Simulation summary

compound, symmetry, functional, result
Mn₄Pt₁₅Ga, "P4/mmm, No. 123", DFT (r2SCAN), nearest-neighbour Mn–Pt distance 2.76 Å; nearest-neighbour Pt–Ga distance 2.76 Å; shortest Pt–Pt bond length 2.76 Å
LaPdAg₂, "Cmcm, No. 63", DFT (r2SCAN), nearest-neighbour Pd–Ag distance 2.80 Å; nearest-neighbour La–Pd distance 2.89 Å
Na₃BiMg₂O₆, "C2/m, No. 12", DFT (r2SCAN), nearest-neighbour Bi–O distance 2.12 Å; nearest-neighbour Mg–O distance 2.14 Å; nearest-neighbour Na–O distance 2.38 Å
K3AuGe4, Pmmn, DFT (r2SCAN), shortest Ge–Ge bond length 2.54 Å; nearest-neighbour Au–Ge distance 2.60 Å; nearest-neighbour K–Au distance 3.27 Å
Sc3Fe7Co2, R-3m, DFT (r2SCAN), nearest-neighbour Fe–Co distance 2.42 Å; shortest Fe–Fe bond length 2.47 Å; nearest-neighbour Sc–Co distance 2.87 Å; nearest-neighbour Sc–Fe distance 2.87 Å
Hf₄Ru₃Cu, "Pmmm, No. 47", DFT (r2SCAN), nearest-neighbour Hf–Cu distance 2.79 Å; nearest-neighbour Hf–Ru distance 2.79 Å
ZrCo₄B₄, "P4₂/n, No. 86", DFT (r2SCAN), shortest B–B bond length 1.76 Å; nearest-neighbour Co–B distance 2.00 Å; nearest-neighbour Zr–B distance 2.77 Å
CaPb₃, "Pm3̄m, No. 221", DFT (r2SCAN), nearest-neighbour Ca–Pb distance 3.47 Å
(ClF₂)(AsF₆), "C2/c, No. 15", r²SCAN+rVV10, nearest-neighbour Cl–F distance 1.58 Å; nearest-neighbour As–F distance 1.72 Å
MnNi₉Al₂, "P4/mmm, No. 123", DFT (r2SCAN), nearest-neighbour Ni–Al distance 2.49 Å; shortest Ni–Ni bond length 2.49 Å; nearest-neighbour Mn–Ni distance 2.50 Å
Ti₂AuSn, "I4/mmm, No. 139", DFT (r2SCAN), nearest-neighbour Au–Sn distance 2.91 Å; shortest Ti–Ti bond length 2.91 Å
ScRh₄CuGa₂, "P4/mmm, No. 123", DFT (r2SCAN), nearest-neighbour Rh–Cu distance 2.58 Å; nearest-neighbour Rh–Ga distance 2.58 Å; nearest-neighbour Sc–Rh distance 2.66 Å
Cs₆AuBr₂Cl₃, "C2/m, No. 12", r²SCAN+rVV10, nearest-neighbour Cs–Cl distance 3.47 Å; nearest-neighbour Cs–Au distance 3.58 Å; nearest-neighbour Cs–Br distance 3.59 Å
NiCuZn₂, "Fm3̄m, No. 225", DFT (r2SCAN), nearest-neighbour Cu–Zn distance 2.50 Å; nearest-neighbour Ni–Zn distance 2.50 Å
CrCm2O6, C2/c, DFT (r2SCAN), nearest-neighbour Cr–O distance 1.63 Å; dNN(Cm–O) 2.31 Å
KZn(O2)Cl3, P21/c, r²SCAN+rVV10, shortest O–O bond length 1.21 Å; nearest-neighbour Zn–Cl distance 2.19 Å; nearest-neighbour K–Cl distance 3.04 Å
NiSi₃P₂, "P1, No. 1", DFT (r2SCAN), nearest-neighbour Si–P distance 2.24 Å; nearest-neighbour Ni–Si distance 2.25 Å
CaYCu₂Si₄, "Amm2, No. 38", DFT (r2SCAN), nearest-neighbour Cu–Si distance 2.29 Å; nearest-neighbour Y–Si distance 3.02 Å; nearest-neighbour Ca–Si distance 3.05 Å
Sc₂RhGa₃, "Fmmm, No. 69", DFT (r2SCAN), nearest-neighbour Rh–Ga distance 2.48 Å; nearest-neighbour Sc–Rh distance 2.89 Å; nearest-neighbour Sc–Ga distance 2.94 Å
FeF₄, "P2₁/c, No. 14", r²SCAN+U+rVV10, nearest-neighbour Fe–F distance 1.71 Å
Ag₂ZnInS₄, "I4̄, No. 82", DFT (r2SCAN), nearest-neighbour Zn–S distance 2.33 Å; nearest-neighbour In–S distance 2.48 Å; nearest-neighbour Ag–S distance 2.51 Å
BaRhAl₄, "Pmma, No. 51", DFT (r2SCAN), nearest-neighbour Rh–Al distance 2.36 Å; nearest-neighbour Ba–Rh distance 3.39 Å
(NO)(BrOF₄), "Pnma, No. 62", r²SCAN+rVV10, nearest-neighbour N–O distance 1.08 Å; nearest-neighbour Br–O distance 1.58 Å; nearest-neighbour Br–F distance 1.88 Å
FeNi₉Cu₂, "P4/mmm, No. 123", DFT (r2SCAN), nearest-neighbour Fe–Ni distance 2.47 Å; nearest-neighbour Ni–Cu distance 2.47 Å; shortest Ni–Ni bond length 2.47 Å